Calculated properties

Compound  Symmetry  Case  Method  Remark  Result
interstitial H at the coincidence interface of Al3Sc(111) with two sheets of graphene  -  one solute atom per 0.87 nm², matched at 3:16 surface cells, rotated by 30°, graphene strained by 1.8% and 1.8%  r2SCAN+rVV10  not checked against measurements; an idealized interface, with no sites tried inside the graphene  free-surface segregation energy from an interstitial site in bulk Al3Sc (negative if bound) (solute on the graphene fracture surface) 0.68 eV
gas-phase dissociative ionization e⁻ + GeH(vinyl) → Ge(vinyl)⁺ + H + 2 e⁻  -  -  B2GP-PLYP-D3(BJ)//ωB97X-D3(BJ)  not checked against measurements  thermochemical onset at 0 K 9.67 eV
reaction Ti(N(CH3)2)4* → Ti(N(CH3)2)3* + N(CH3)2* on Al-terminated γ-TiAl(110)  -  -  harmonic transition-state theory on RPBE//rev-vdW-DF2  the reactant is unbound in this method, so this means little  lg(k_fwd/s⁻¹) at 200 °C 8.9; lg(k_fwd/s⁻¹) at 300 °C 9.4; lg(k_fwd/s⁻¹) at 400 °C 9.8
the reaction CCHCHC(CH)CHC* + O* → CCHCHC(C)CHC* + OH* on Ru(0001)  -  -  harmonic transition-state theory on RPBE//rev-vdW-DF2  -  common logarithm of the rate constant of the forward reaction in s⁻¹ per site, at 200 °C and unit coverages -2.5; common logarithm of the rate constant of the forward reaction in s⁻¹ per site, at 300 °C and unit coverages 0.3; common logarithm of the rate constant of the forward reaction in s⁻¹ per site, at 400 °C and unit coverages 2.2; log10 of the reverse rate coefficient in s⁻¹ per surface site at 300 °C, for unit coverages of the reacting species 4.1
otherwise Cl-terminated Si(001)-(2×1) with rebonded SB steps  -  reaction Br* + H* → HBr(g) (recombinative desorption) at two neighbouring rebonded atoms at a step's foot (Si-Br and Si-H), 4.73 nm² slab cell  HSE06-D3(BJ)//r2SCAN+rVV10  r2SCAN+rVV10 missed its lab check on barriers; the saddle may be that of another motion  E_act 2.86 eV; reverse activation energy from the adsorbed products 0.05 eV; effective energy barrier including the desorption step (largest climb from any state to any later state) 3.25 eV
OH adsorbed on Ir(111) precovered with 1.9 (MeCp) per nm²  -  1.61 nm² cell  rev-vdW-DF2  this method missed its lab check on clean surfaces; the clean surface's cell may differ in width  coverage-induced change in adsorption energy from the clean surface (positive if weaker) -0.09 eV
amorphous oxide with a metal composition of In:Ga:Zn = 2:1:1  -  O atom (bonded to 2 In and 1 Zn; 2.55 Å from the defect) at an O vacancy (charge 0; the missing O was bonded to 3 In and 1 Zn; nearest metals Zn at 1.7 Å, In at 2.1 Å, In at 2.1 Å, In at 2.6 Å and In at 3.5 Å)  LAK on r2SCAN geometries  such values missed their lab check; a learned potential made the glass  electric quadrupole coupling constant C_Q of the O-17 nucleus 4.54 MHz
bare W(110) slab  -  reaction HfCl4 → HfCl3* + Cl* at a full inhibitor layer of butyltrihydroxysilane (bound by Si(nBu)(OH)3 → SiC4H11O3* + ½ H2; 5.4 per nm²), less one molecule per cell,, lateral cell area 1.48 nm², under 10 Pa of gas  transition-state theory on r2SCAN+rVV10  not checked against measurements; from a constrained structure, not a true saddle; the inhibitors move aside, over an unknown barrier; the reference layer relaxed to a lower form; the top may be a constrained point on the way into the layer; with estimated vibrations  log10(A / s⁻¹) for the reaction from the adsorbed state at 250 °C 11.6; log10 k_fwd (k_fwd in s⁻¹, adsorbed reactant) at 250 °C -7.5
first TS of the aqueous Si(NH₂)₃-N(CH₃)SiH₃ + H₃PO₄ reaction (Si-N bond breaking, cluster model of SiCN)  -  3 further explicit waters, etchant at 1 mol/L, associative path; at this point: Si-O forms and H transfer  B3LYP-D4/C-PCM  -  silicon–nitrogen separation along the bond to the leaving group 1.701 Å; absolute value of the imaginary frequency 81 cm⁻¹; r(Si–O, forming) 2.505 Å; attack angle relative to the bond to the leaving group 82 °
interstitial H in non-crystalline InGaZnO₄  -  Δμ = 0 relative to ½H₂, EF = CBM, sample 3 with 168 atoms  HSE06 hybrid DFT  a learned potential made the glass; not checked against measurements; includes a lasting rearrangement of the glass  E_form at the most stable site (OH beside 2 trapped e⁻, q = -1) -0.35 eV
asymmetric 22.6° grain boundary (13 -11 3)/(7 13 -9) (Σ13) in CsCl-type NiAl  -  -  r2SCAN + Landauer transport  this method missed its lab check on pure metals' clean boundaries  specific resistance 0.650 fΩ m²; mean electron reflectance with the (13 1̄1 3) grain as the incident side 40.1 %; mean electron reflectance with the (7 13 9̄) grain as the incident side 41.1 %; area-normalised Landauer conductance, G/A 0.6248 ×10¹⁵ S/m²
shorted MIM capacitor with a wurtzite Al₀.₆₇Sc₀.₃₃N(0001) dielectric and Al(111) electrodes  -  8 cation planes thick, ordered alloy with zigzag chains of the rarer cation, fcc Al strained to fit the film, abrupt single-domain model, with 1/3 F added for each outermost cation at its top interface  PBEsol with a finer k-mesh on r2SCAN+rVV10 geometries  not checked against measurements; an electrode reconstructed  areal energy difference ΔE/A (polarised up minus polarised down) -0.28 J/m²
gaseous Ga(C5Me5)  -  name: (pentamethylcyclopentadienyl)gallium  ωB97X-D3(BJ)  -  q_Hirshfeld(Ga) 0.10 e; Hirshfeld charge on the pentamethylcyclopentadienyl ligand -0.10 e
amorphous SiO₂ with 1.4 × 10¹⁴ free OH groups/cm²  -  etch step (*O)2SiF2 + Cl2(g) → (*O)SiClF2 + *OCl (Cl2 breaking the Si-O back bond; once the site has reacted with 1 HF), reacting Si: initial d(Si-F) = 1.58, 1.58 Å, d(Si-O) = 1.59, 1.60 Å, 1.59 Å bond broken, 1.45 nm² supercell  HSE06-D3(BJ)//r2SCAN+rVV10 with a CCSD(T) cluster correction  r2SCAN+rVV10 missed its lab check on barriers; a lower path may exist; one patch of a glass that a learned potential made; one site of one small amorphous model; the surface is metastable, as it has a lower form  activation energy from the adsorbed state 3.63 eV; ΔE‡ measured from the separated reactants 3.24 eV; reverse activation energy 1.94 eV; Ea,overall (largest value of later-state energy minus earlier-state energy) 3.63 eV
In2O3 (Ia-3) with Sn on 3.12% of the In sites (9.5×10²⁰ cm⁻³)  -  periodic array of neutral dopants, site beside 6 O, at the undoped r2SCAN lattice, site symmetry -3, no spin-orbit coupling  TASK on r2SCAN geometries  the same calculation in HSE06 missed its lab check; another form is close in energy, and other methods may prefer it  computed Eg(doped) − Eg(undoped), taken between host-like band edges -0.092 eV
orthorhombic Si₂ON₂  Cmc2₁  Si-site La (LaSi)  DD-RSH-CAM  this charge state isn't settled  nearest-neighbor La-O distance (charge state -1) 2.15 Å; lanthanum displacement from the lattice site in the -1 charge state 0.87 Å; nearest-neighbor La-N distance (charge state -2) 2.29 Å; lanthanum displacement from the lattice site in the -2 charge state 0.79 Å; nearest-neighbor La-O distance (charge state -3) 2.20 Å; lanthanum displacement from the lattice site in the -3 charge state 0.75 Å
hexagonal WC  P6̄m2  Cu diffusion via vacancies, C-site substitutional–vacancy pair, vacancy also on the C site  HSE06 on r2SCAN geometries  not checked against measurements; a hybrid on so coarse a k-mesh is unreliable in a metal; activation energies built on it missed their lab check  activation energy for migration within the (001) plane 3.02 eV
one As atom filling a single Si vacancy 3.3 Å beneath the Ni/Si-terminated (010) facet of NiSi  -  lattice constants ordered b < a < c  r2SCAN+rVV10 on rescaled rev-vdW-DF2 geometries  the same calculation in rev-vdW-DF2 missed its lab check on pure metals  ΔE_sub (As from AsH₃(g) − 3/2 H₂(g), Si to Si(s)) 0.06 eV; segregation energy relative to the equivalent site 5.0 Å below the surface (negative if this site is favored) 0.00 eV
gaseous Co(CO)2  -  name: dicarbonylcobalt  CCSD(T)//ωB97X-D3(BJ)  a large triples correction  ionization energy without geometry relaxation 7.28 eV; adiabatic ionization potential 7.15 eV
gaseous Ir(CO)(NH3)  -  name: ammine(carbonyl)iridium  binary-encounter-Bethe (BEB) theory on Hartree-Fock orbitals with an ωB97M-V threshold  not checked against measurements; Hartree-Fock's electronic state may differ from DFT's  rate coefficient for ionization by electron impact (Maxwell–Boltzmann distribution, k_BT_e = 2 eV) 8.8e-16 m³/s; rate coefficient for ionization by electron impact (Maxwell–Boltzmann distribution, k_BT_e = 3 eV) 5e-15 m³/s; rate coefficient for ionization by electron impact (Maxwell–Boltzmann distribution, k_BT_e = 5 eV) 2.4e-14 m³/s; rate coefficient for ionization by electron impact (Maxwell–Boltzmann distribution, k_BT_e = 10 eV) 1e-13 m³/s
gas-phase dissociation Cu(O2CH)2⁺ → Cu(O2CH) + O2CH⁺ (rearranged)  -  -  ωB97M-V//ωB97X-D3(BJ)  not checked against measurements  ΔE of dissociation at 0 K 0.88 eV
Mo(CO)₆(ads) on CO-precovered Mo(110) with a CO areal density of 9.1 × 10^14 cm⁻²  -  simulation cell of 1.75 nm² in the surface plane  r2SCAN+rVV10//rev-vdW-DF2  a rough estimate, and no saddle; the path's top lies elsewhere  E_barrier for adlayer penetration, from the gas phase -0.09 eV
InP (F-43m) with Si on 3.12% of the P sites (6.1×10²⁰ cm⁻³)  -  periodic array of neutral dopants, at the undoped r2SCAN+rVV10 lattice, no spin-orbit coupling  LAK on r2SCAN geometries  not checked against measurements  ΔE_VBM (doped minus undoped, host cores aligned) 0.153 eV; unfolded spectral weight of the valence band maximum 87 %; Si-projected weight of the valence-band edge 6.7 %; host-core-aligned shift of the conduction band minimum (CBM) with doping 0.081 eV; retained spectral weight at the conduction band minimum (CBM) 97 %; proportion of the CBM wavefunction residing on Si 0.8 %
an isolated pair of neutral Be and Cr atoms  -  lowest electronic state found, relative to the separate atoms  scalar-relativistic CCSD(T)  not checked against measurements  interatomic potential at 1.3 Å 6.990 eV; interatomic potential at 1.4 Å 5.044 eV; interatomic potential at 1.5 Å 3.662 eV; interatomic potential at 1.6 Å 2.632 eV; interatomic potential at 1.8 Å 0.825 eV; interatomic potential at 2 Å -0.057 eV